{"compound": "NiAuZn", "space_group": "Cm, monoclinic", "method": "r2SCAN", "plasma energy ħω_p [eV]": 5.04, "√⟨v_F²⟩ [×10⁵ m/s]": 5.90, "ρλ [×10⁻¹⁶ Ω m²]": 11.9, "plasma frequency along the direction where it is lowest [eV]": 3.68, "plasma frequency along the direction where it is highest [eV]": 6.12, "ρλ product along the best axis [×10⁻¹⁶ Ω m²]": 8.19}